Simulation summary

Formula  System  Method  Remark  Result
non-crystalline HfO2 with 6.7 surface OH groups per square nanometer  reaction Ru(tmm)(CO)3 → Ru(tmm)(CO)2* + CO (Ru(tmm)(CO)3 = tricarbonyl(trimethylenemethane)ruthenium) at a full inhibitor layer of aniline (bound by aniline + OH* → C6H6N* + H2O; 4.2 per nm²), less one molecule per cell,, 1.19 nm² surface unit cell  optB88-vdW//r2SCAN+rVV10  not checked against measurements; one patch of a glass that a learned potential made  overall reaction energy, separated reactants to separated products 1.47 eV
reaction SiIN(CH3)2* → SiN(CH3)2* + I* on Si-terminated ZrSi2(021) (axes c < a < b)  -  r2SCAN+rVV10//rev-vdW-DF2  not checked against measurements  reaction energy with each species adsorbed separately -0.98 eV
elementary step WF2* + * → WF* + F* on W(110)  -  RPBE//rev-vdW-DF2  this method puts whole depositions too far uphill  reaction energy with each species adsorbed separately 0.08 eV
reaction Ru(CH3NC(CH3)NCH2)(Me-amd)* → Ru(Me-amd)* + CH3NC(CH3)NCH2* on Ru(10-11)  Me-amd: N,N'-dimethylacetamidinate  rev-vdW-DF2  this method puts whole depositions too far uphill  reaction energy with each species adsorbed separately 0.07 eV
dissociation AlH(Me-amd)* → AlH* + Me-amd* on the Al/Sc-terminated Al3Sc(111) surface  Me-amd: N,N'-dimethylacetamidinate  optB88-vdW//rev-vdW-DF2  this method puts whole depositions too far uphill  reaction energy with each species adsorbed separately 0.20 eV
elementary step CH3CO* + * → CH2CO* + H* on Ni(111)  -  r2SCAN+rVV10//rev-vdW-DF2  not checked against measurements  reaction energy with each species adsorbed separately 0.08 eV
decomposition of adsorbed cyclo[CH(SiH3)CHCHCHCH] to surface-bound cyclopentadienyl and SiH3 on the silicon-terminated (021) face of C49-TiSi2 (lattice constants a < c < b)  -  r2SCAN+rVV10//rev-vdW-DF2  not checked against measurements  reaction energy with each species adsorbed separately 0.14 eV
otherwise H-covered Si(001)-2×1  reaction SiH3* + H* → SiH2* + H2(g) (elimination from an adsorbed fragment; the group's H leaves with the other site's H) at the two atoms of one dimer (Ge-SiH3 and Ge-H), 2.36 nm² cell  r2SCAN+rVV10  not checked against measurements; a structure isn't fully relaxed; the path's product lies well above the lowest  ΔE(ads. products), pre-desorption reaction energy 2.33 eV; energy of desorption of the gaseous product 0.02 eV
surface reaction Mo(CH2CHCH2)(ads) + O(ads) → Mo(CH2CCH2)(ads) + OH(ads) on Mo(111)  -  r2SCAN+rVV10//rev-vdW-DF2  this method puts whole depositions too far uphill  reaction energy with each species adsorbed separately 0.52 eV
non-crystalline SiO2 with 4.1 surface OH groups per square nanometer  reaction [C6H4N3]* + RuO4 → [C6H4N3]O2RuO2* at a full inhibitor layer of benzotriazole (bound by benzotriazole + OH* → C6H4N3* + H2O; 2.1 per nm²), less one molecule per cell,, 1.45 nm² surface unit cell  rev-vdW-DF2//r2SCAN+rVV10  not checked against measurements; one patch of a glass that a learned potential made; the reference layer relaxed to a lower form; the slab has a lower form  energy of the adsorbed products relative to the separated reactants -0.63 eV
F-covered Ir(111) (1.0 F atoms per nm² on the terrace)  etch step *IrF2 + *F → IrF3(g) (the Ir is an adatom, and takes F from the terrace), surface unit cell of 1.02 nm²  RPBE//r2SCAN+rVV10  not checked against measurements; a structure isn't fully relaxed; the open-shell product is less sure  ΔE_rxn (to separated products) 2.65 eV; ΔE_des of the gaseous product 2.73 eV
clean Cu(111) surface  reaction Ru(tmm)(CO)3 → Ru(CO)3* + tmm* (Ru(tmm)(CO)3 = tricarbonyl(trimethylenemethane)ruthenium) at a full inhibitor layer of 2,2,6,6-tetramethyl-3,5-heptanedione (enol) (bound by Hthd → C11H19O2* + ½ H2; 1.3 per nm²), 1.48 nm² surface unit cell  optB88-vdW//r2SCAN+rVV10  not checked against measurements; the inhibitors move aside, over an unknown barrier  energy of the adsorbed products relative to the separated reactants -0.83 eV
decomposition of adsorbed Rh(CH2CHCH)(CO)2 to adsorbed Rh(CO)2 and adsorbed CH2CHCH on the Rh(111) surface  -  RPBE//rev-vdW-DF2  this method puts whole depositions too far uphill  reaction energy with each species adsorbed separately 0.15 eV
non-crystalline Al2O3 with 7.2 surface OH groups per square nanometer  reaction [C6H4N3]* + MoCl5 → Cl* + [C6H4N3]MoCl4 at a full inhibitor layer of benzotriazole (bound by benzotriazole + OH* → C6H4N3* + H2O; 3.6 per nm²), 1.11 nm² surface unit cell  optB88-vdW//r2SCAN+rVV10  not checked against measurements; one patch of a glass that a learned potential made; the slab has a lower form  overall reaction energy, separated reactants to separated products 0.80 eV
bond cleavage in CH3CHCH2* yielding CH3CHCH* + H* on ε-TaN(10-11) terminated by N atoms  -  RPBE//rev-vdW-DF2  not checked against measurements  reaction energy with each species adsorbed separately -0.37 eV
amorphous HfF4  ligand transfer F* + Hhfac → hfac* + HF, which hands hfac to a top Hf atom (originally bonded to 6 F), 1.39 nm² cell  ωB97M-V//r2SCAN+rVV10  not checked against measurements; one site of one small amorphous model; the product has a lower form  overall reaction energy, separated reactants to separated products 0.42 eV; ΔE_des of the gaseous product 0.49 eV